Simulation summary

With HISS, we obtain for an O vacancy near the interface of SiO2 on the polar faces of 4H-SiC (3.1 Å into the amorphous SiO2 from interface 1, the Si face, (0001), of 4H-SiC against SiO2, total charge 0, reaction: Si-Si + NH3 → Si-NH2 + H-Si) (remark: one path at one site in one model; the bonds that change differ from those named; an end point may not be fully relaxed; the reactants have a lower arrangement; not checked against measurements) an EIS relative to neutral site + NH3(g) of 0.83 eV.